Computed values

formula; symmetry; system; theory; remark; result
orthorhombic Hf0.5Zr0.5O2(100)/amorphous SiO2 stack; -; "O atom (bonded to 1 Si at 1.61 Å and 1 Hf at 2.15 Å with an angle of 125°; 6.3 Å from the defect's centre; 0.7 Å into the amorphous SiO2 from the interface) at interstitial H (charge -1; 0.4 Å into the amorphous SiO2 from the interface) in a stack"; r2SCAN ΔSCF on HSE06 geometries; "atoms' shifts narrowly missed their lab check; one small model of the interface; the alloy is an ordered stand-in"; O 1s core-level shift relative to the same atom in the defect-free structure -0.19 eV
amorphous In-Ga oxide (In:Ga = 2:1); -; "Ga atom (bonded to 4 O; 3.67 Å from the defect) at an O vacancy holding one H (charge +1; as H on metal; the missing O was bonded to 4 In; nearest metals In at 2.0 Å, In at 2.3 Å, In at 2.4 Å, In at 2.5 Å and In at 3.3 Å)"; LAK on r2SCAN geometries; "such values missed their lab check; a learned potential made the glass; includes a lasting rearrangement of the glass"; ⁷¹Ga C_Q 13.5 MHz
Ge (Fd-3m) with Cd on 3.12% of the Ge sites (1.4×10²¹ cm⁻³); -; periodic array of neutral dopants, at the undoped r2SCAN lattice, no spin-orbit coupling, conduction band edge taken at L; r²SCAN; "the same calculation in HSE06 missed its lab check; the band edge that is followed isn't the host's outermost in this method"; computed change in Eg on adding as many holes to the undoped host in jellium 0.030 eV
isolated Ti adatom at the A step of stepped Ir(111) (square microfacet); -; -; transition-state theory on r2SCAN+rVV10; this method missed its lab check on barriers; "terrace site-to-site jump frequency per path at 25 °C 230000 s⁻¹; terrace site-to-site jump frequency per path at 100 °C 6.5e+06 s⁻¹; terrace site-to-site jump frequency per path at 250 °C 2.9e+08 s⁻¹; terrace site-to-site jump frequency per path at 400 °C 2.4e+09 s⁻¹"
amorphous In-Ga-Zn oxide (In:Ga:Zn = 3:1:1); -; "Zn atom (bonded to 3 O and 1 H; to 4 O without the defect; 1.81 Å from the defect) at an O vacancy holding one H (charge -1; as H on metal; the missing O was bonded to 2 In and 2 Zn; nearest metals Zn at 1.8 Å, Zn at 1.9 Å, In at 2.1 Å, In at 2.6 Å and Zn at 3.7 Å)"; HSE06 on r2SCAN geometries; "such values missed their lab check; a learned potential made the glass; it may ionize in a larger cell; metals trap two of the electrons, and in HSE06 such forms are almost never as stable as charge +1"; ⁶⁷Zn quadrupole coupling C_Q (eQV_zz/h) 28.4 MHz
W (wolfram); Im-3m; ordered Ge-for-W substitution (1 per 16 W sites), neutral W15Ge cell of symmetry Pm-3m, in tension along [100], other stresses relaxed; r²SCAN; -; "Cauchy stress at 1% tensile strain 3.70 GPa; Cauchy stress at 2.5% tensile strain 8.78 GPa; Cauchy stress at 5% tensile strain 15.8 GPa; Cauchy stress at 7.5% tensile strain 21.1 GPa; Cauchy stress at 10% tensile strain 23.8 GPa; Cauchy stress at 12.5% tensile strain 25.3 GPa"
reaction TaI5* → TaI4* + I* on Si-terminated TaSi2(10-12) precovered with 6.5 CH3 per nm²; -; 1.53 nm² cell; r2SCAN+rVV10//rev-vdW-DF2; "the same calculation in rev-vdW-DF2 missed its lab check on clean surfaces' barriers; the surface itself rearranges; an adsorbed state may be short-lived"; ETS − EIS, with the adsorbed reactant as initial state 0.20 eV
non-crystalline In–Ga–Zn oxide with [In]:[Ga]:[Zn] = 2:3:1; -; O atom (neighbours Ga at 1.83 Å (which has 4 O), Zn at 1.93 Å (4 O), Zn at 2.02 Å (4 O), Zn at 2.19 Å (5 O)), defect-free, quenched sample 2, 1 eV broadening, energy scale calibrated to ZnO's measured peak; r2SCAN with half a core hole; "not checked against measurements; a learned potential made the glass"; "σ_peak (O K-edge absorption, 1st of 3 peaks) 1.35 Mb; oxygen K-edge photoabsorption cross section at peak 2 of 3 1.41 Mb; σ_peak (O K-edge XAS, peak 3 of 3) 0.48 Mb"
(0001) surface of β-Si3N4 covered with NH2 (6.0 nm⁻²) and NH (6.0 nm⁻²); -; "reaction N-Ti(NH2)2(NMe2)* + NH3 → N-Ti(NH2)3* + HNMe2 (co-reactant's ligand exchange; following N-H* + Ti(NMe2)4 → N-Ti(NMe2)3* + HNMe2 and then N-Ti(NMe2)3* + NH3 → N-Ti(NH2)(NMe2)2* + HNMe2 and then N-Ti(NH2)(NMe2)2* + NH3 → N-Ti(NH2)2(NMe2)* + HNMe2; the grafted Ti is bonded to one NH of the surface), 1.50 nm² cell"; transition-state theory on HSE06-D3(BJ)//r2SCAN+rVV10; r2SCAN+rVV10 missed its lab check on barriers; "lg(k/s⁻¹) for passage over the barrier from the adsorbed state at 300 °C 5.5; lg(k/s⁻¹) for passage over the barrier from the adsorbed state at 400 °C 6.6"
otherwise hydrogen-covered silicon (001)-(2×1) surface; -; reaction GeH3Cl(g) → GeH3* + Cl* (dissociative adsorption) at neighbouring atoms of two dimers in one row (bare Si and bare Si), 2.36 nm² cell; r2SCAN+rVV10; -; "d(Ge–Si) at the TS (bond formed) 3.23 Å; d(Cl–Si) at the TS (bond formed) 2.26 Å; TS bond length of the Ge–Cl bond that is cleaved 2.41 Å; lower bound on the imaginary frequency of the transition state 198 cm-1"
wurtzite aluminium nitride; P63mc; complex formed by a missing aluminum atom and substitutional magnesium on the aluminum site, net spin 2 μB at charge -2 and 1 μB at charge -3; HSE06; "the pair isn't bound at some charges; from an extrapolated curve; such barriers missed their lab check, and real ones can be far lower"; classical barrier for electron capture at charge state -2 (configuration-coordinate diagram) 1.16 eV
gas-phase oxidative addition Rh(MeCp) + CH3OH → RhH(CH3O)(MeCp); -; -; ωB97X-D3(BJ); -; "entropy change of the reaction at 298 K and 1 bar -173.8 J/(mol K); zero-point energy correction to the reaction enthalpy -0.2 kJ mol⁻¹"
β-Ga2O3; C2/m; Mn on Ga's site, charge -1, spin 5/2, on the Ga site with 6 O at a mean 2.00 Å, about Cs symmetry, nucleus: Ga with 4 O at 1.80 to 1.87 Å, 3.37 Å from the atom with the most spin, mean of 2 alike; HSE06; -; "nuclear quadrupole coupling constant (NQCC) of gallium-69 20.8 MHz; nuclear quadrupole coupling asymmetry η 0.18; Voronoi spin population of the atom 0.005 electrons; l = 0 projected spin population in the atom's PAW sphere 0.002 electrons; l = 1 component of the spin population in the atom's PAW sphere 0.002 electrons; d-projected spin magnetization within the atom's PAW sphere 0.001 electrons"
reaction Ti(CH3)2Cp2* → Ti(CH2)(CH3)Cp2* + H* on Si-terminated C54-TiSi2(111) precovered with 17.6 Ti per nm²; -; 1.82 nm² cell; RPBE//rev-vdW-DF2; "the program warned about an electronic state; it may split as it lands"; ETS − EIS, with the adsorbed reactant as initial state 0.32 eV
amorphous In-Zn-O with In:Zn = 5:1; -; "Zn atom (bonded to 4 O; 3.56 Å from the defect) at an O vacancy (charge +2; the missing O was bonded to 4 In; nearest metals In at 1.8 Å, In at 2.4 Å, In at 2.9 Å, In at 3.0 Å and Zn at 3.2 Å)"; LAK on r2SCAN geometries; "such values missed their lab check; a learned potential made the glass"; ⁶⁷Zn quadrupole coupling C_Q (eQV_zz/h) 13.0 MHz
monoclinic ZrO2; P21/c; Os on Zr's site, charge -1, spin 1/2, about C1 symmetry, nucleus: Os with 6 O at 2.01 to 2.21 Å, part of the defect and with the most spin; DD-PBE0 on HSE06 geometries; -; Voronoi spin population of the atom 0.814 electrons
monoclinic hafnium dioxide; -; complex formed by substitutional niobium on the hafnium site and substitutional nitrogen on the oxygen site, charge -1, spin 1/2, on the O site with 4 Hf at a mean 2.20 Å, about C1 symmetry, nucleus: Hf with 7 O at 2.05 to 2.25 Å, 3.44 Å from the atom with the most spin; PBEsol on HSE06 geometries; -; Voronoi spin population of the atom 0.010 electrons
aluminum substituting for zirconium near the interface of amorphous ZrO2 on amorphous Al2O3; -; 1.3 Å into the amorphous ZrO2 from interface 1, at a site bonded to 7 O; r²SCAN; "one site in one model; involves a charge at which the stack's own anions bond to each other; not converged with the cell's size; the same calculation in HSE06 missed its lab check"; "effective U for charge state +1 1.18 eV; effective U for charge state 0 -1.14 eV"
Y2O3(111) (bixbyite, hydroxylated, bridging OH: 3.1 nm⁻²); -; "N atom (in C6H18N3Ti; bonded to 2 C and Ti, and to Y of the surface; one of 2 alike) of the adsorbed product of the step O-H* + Ti(NMe2)4 → O-Ti(NMe2)3* + HNMe2, coverage 0.52 per nm²"; PBEsol ΔSCF on r2SCAN+rVV10 geometries; "its lab check passed, but had no case like this; the product may have lower forms"; EB(N 1s) (adsorbate-free surface E_vac = 0, calibrated to one experimental line) 402.39 eV
protolysis WO2Cl2 + CH3CH(CH3)OH → WO2(CH3CH(CH3)O)Cl + HCl (gas phase); -; -; CCSD(T)//ωB97X-D3(BJ); the same calculation in ωB97M-V missed its lab check on transition metals' reaction enthalpies; molar reaction enthalpy ΔrH at T = 298 K -13.1 kJ mol⁻¹
amorphous In-Ga-Zn oxide (In:Ga:Zn = 1:3:2); -; "Zn atom (bonded to 4 O; 3.48 Å from the defect) at interstitial H (charge +1; as a hydroxyl; nearest metals Zn at 2.3 Å, Ga at 2.3 Å, Zn at 2.8 Å, Ga at 2.9 Å and Ga at 3.0 Å)"; LAK on r2SCAN geometries; "such values missed their lab check; a learned potential made the glass; includes a lasting rearrangement of the glass"; ⁶⁷Zn quadrupole coupling C_Q (eQV_zz/h) -25.9 MHz
monolayer MoSe2 on a polar monolayer of CuBiP2Se6; -; 2×2 on 1×1 cells, the polar layer strained to fit, the polar layer's dipole towards MoSe2, which lies on its side with the Cu; rev-vdW-DF2; "not checked against measurements; sensitive to the choice of valence shells"; "interlayer cohesive energy 18.56 meV/Å²; vertical separation between the closest atomic planes of neighboring layers 3.290 Å"
amorphous In-Ga-O with In:Ga = 1:5; -; "O atom (bonded to 3 Ga; 2.93 Å from the defect) at an O vacancy (charge +2; the missing O was bonded to 3 Ga; nearest metals Ga at 2.2 Å, Ga at 2.3 Å, Ga at 2.3 Å, Ga at 3.4 Å and In at 3.4 Å)"; HSE06 on r2SCAN geometries; "such values missed their lab check; a learned potential made the glass"; C_Q(¹⁷O) 3.72 MHz
a Si vacancy near the interface of SiO2 on 4H-SiC(11-20); -; 0.7 Å into the 4H-SiC from interface 1, at a site bonded to 3 C + 1 O; r²SCAN; "one site in one model; a lower electronic state wasn't relaxed; not converged with the cell's size; the same calculation in HSE06 missed its lab check"; effective U for charge state -3 0.51 eV